{"compound": "amorphous InGaZnO4 of low density (5.24 g/cm³)", "system": "In atom (bonded to 5 O; 3.64 Å from the defect) at an O vacancy holding two H (charge +2; as one H on metal and a hydroxyl; the missing O was bonded to 1 In, 1 Ga and 1 Zn; nearest metals Ga at 1.6 Å, Zn at 2.0 Å, Zn at 3.0 Å, In at 3.0 Å and In at 3.6 Å)", "method": "DFT (r2SCAN)", "remark": "such values missed their lab check, which had only other elements; a learned potential made the glass", "quadrupole coupling C_Q of ¹¹⁵In [MHz]": 251, "field-gradient asymmetry η": 0.40}
{"compound": "a-InGaZnO (In:Ga:Zn = 2:1:1)", "system": "In atom (neighbours O at 2.08, 2.12, 2.15 and 2.28 Å; nearest metal Ga at 3.06 Å; 1.82 Å from the defect) with the most spin in its sphere at an O vacancy (charge +1; the missing O was bonded to 3 In; nearest metals In at 1.8 Å, In at 2.1 Å, In at 2.3 Å, In at 3.1 Å and Ga at 3.3 Å)", "method": "LAK on r²SCAN geometries", "remark": "a learned potential made the glass; it may ionize in a larger cell; this form is never the stable one in HSE06", "net s spin on the atom (in its PAW sphere) [electrons]": 0.111, "net p spin on the atom (in its PAW sphere) [electrons]": 0.071, "net d spin on the atom (in its PAW sphere) [electrons]": 0.002}
{"compound": "2H-WSe2", "space_group": "P63/mmc", "system": "O on Se's site next to a vacancy of Se, 2H polytype, at the measured lattice, charge 0, atom: Se with 3 W at 2.52 to 2.56 Å and 1 O at 3.21 Å, 3.2 Å from the defect", "method": "PBEsol ΔSCF on r²SCAN geometries", "remark": "such values missed their lab check, which had only other elements", "core-level Se 3d binding-energy shift (relative to the perfect crystal) [eV]": 0.04}
{"compound": "Co-doped (101̄1)[12̄10] symmetric tilt grain boundary in hcp Ru", "system": "substitutional (Ru replaced), solute loading 7.6 atoms per nm²", "method": "PBEsol + Landauer transport", "remark": "the same calculation in r2SCAN missed its lab check on pure metals' clean boundaries; the functionals differ widely on the added resistance; what a magnetic solute adds depends strongly on the functional; the functionals differ on the solute's moment; may not be converged; its magnetic state is unsure", "specific resistance of one spin channel alone (spin up) [fΩ m²]": 0.620, "specific resistance of one spin channel alone (spin down) [fΩ m²]": 0.620}
{"compound": "a-InGaZnO (In:Ga:Zn = 5:1:6)", "system": "In atom (bonded to 5 O and 1 H; to 6 O without the defect; 1.85 Å from the defect) at an O vacancy holding two H (charge 0; as two H on metals; the missing O was bonded to 1 In and 3 Zn; nearest metals Zn at 1.9 Å, Zn at 1.9 Å, In at 2.1 Å, Zn at 2.2 Å and In at 3.6 Å)", "method": "HSE06 on r²SCAN geometries", "remark": "such values missed their lab check, which had only other elements; a learned potential made the glass", "quadrupole coupling C_Q of ¹¹⁵In [MHz]": 111}
{"compound": "a-InZnO (In:Zn = 1:1)", "system": "O atom (neighbours Zn at 2.04 Å (which has 4 O), Zn at 2.07 Å (4 O), In at 2.15 Å (5 O), In at 2.21 Å (6 O); 2.74 Å from the defect) at an O vacancy (charge 0; the missing O was bonded to 2 In and 2 Zn; nearest metals Zn at 1.6 Å, In at 2.0 Å, Zn at 2.1 Å, In at 2.3 Å and Zn at 3.4 Å), 1 eV broadening applied, energy calibrant: measured ZnO peak", "method": "LAK with a full core hole on r²SCAN geometries", "remark": "such values missed their lab check; a learned potential made the glass; it may ionize in a larger cell", "onset of the O K-edge absorption (where the cross-section reaches 0.25 Mb) [eV]": 531.29, "centroid of the O K-edge absorption (over 528 to 548 eV) [eV]": 538.21, "peak energy of the O K-edge absorption (1st of 2 peaks) [eV]": 533.2, "peak energy of the O K-edge absorption (2nd of 2 peaks) [eV]": 537.2}
{"compound": "alpha-germanium telluride", "system": "Mg substitutional on Ge, atoms exchanged with reservoirs of the pure elements", "method": "rev-vdW-DF2 with HSE06 band edges", "remark": "not checked against measurements", "formation energy with Fermi level in mid gap [eV]": -1.25, "most stable charge with Fermi level in mid gap [e]": 0.00}
{"compound": "Mo(110) slab with a p(2×1) array of O adatoms in threefold-coordinated hollows (½ monolayer)", "system": "surface Mo atom (bonded to O and 10 Mo, and to C of the adsorbate; 1.1 Å below the adsorbate-free surface's top heavy atom; one of 2 alike) beside reacted AlMe3 (split into C2H6Al (on O) and CH3 (on Mo)), surface concentration Γ = 0.89 nm⁻²", "method": "PBEsol ΔSCF on r²SCAN+rVV10 geometries", "remark": "its lab check passed, but had no case like this; other products may be lower", "core-level Mo 3d5/2 binding energy (from the Fermi level, calibrated to one measured line) [eV]": 228.11, "core-level Mo 3d5/2 binding-energy shift (relative to the substrate's own line) [eV]": 0.21}
{"compound": "the gas-phase ion-pair formation e⁻ + RuF3(NH2) → RuF3⁻ + NH2⁺ + e⁻", "method": "B2GP-PLYP-D3(BJ)//ωB97X-D3(BJ)", "remark": "not checked against measurements; a ground state's spin is unsure", "thermochemical threshold energy at 0 K [eV]": 10.46}
{"compound": "heavily selenium-doped ZnO (P63mc, 6.25% of the oxygen replaced, 2.6×10²¹ dopant atoms/cm³)", "system": "periodic neutral impurities, r2SCAN lattice of the undoped host, spin-orbit coupling neglected", "method": "LAK on r²SCAN geometries", "remark": "not checked against measurements; the valence band edge is ill-defined", "theoretical mean energy of the lowest impurity band in the gap (above the valence band edge) [eV]": 0.07, "theoretical bottom of the lowest impurity band in the gap (above the valence band edge) [eV]": -0.11, "theoretical top of the lowest impurity band in the gap (above the valence band edge) [eV]": 0.64, "filling of the lowest impurity band in the gap [%]": 100, "share on Se of the lowest impurity band in the gap [%]": 26, "share on Se's neighbors of the lowest impurity band in the gap [%]": 22}
{"compound": "bare (110) face of tungsten", "system": "reaction Hf(NMe2)4 → Hf(NMe2)3* + NMe2* (Hf(NMe2)4 = tetrakis(dimethylamido)hafnium) at a full inhibitor layer of diethyl sulfide (bound by Et2S → C2H5S* + C2H5*; 2.7 per nm²), supercell area 1.48 nm², p_gas = 10 Pa", "method": "transition-state theory on r²SCAN+rVV10", "remark": "not checked against measurements; the inhibitors move aside, over an unknown barrier; the product can fall back, so it assumes a further step that takes 1 s; with estimated vibrations", "log10 of the net rate per site in s⁻¹, ignoring competing reactions (150 °C)": -32.0, "log10 of the net rate per site in s⁻¹, ignoring competing reactions (250 °C)": -29.7, "log10 of the net rate per site in s⁻¹, ignoring competing reactions (350 °C)": -28.1}
{"compound": "gas-phase reaction AlH2Br → AlBr + H2", "method": "transition-state theory on ωB97M-V//PBE0-D3(BJ) with Lindemann falloff", "remark": "this method missed its lab check on main-group rates; the program warned about an electronic state", "log10 of the rate constant in s⁻¹ (300 °C, in 100 Pa of N2)": -17.0}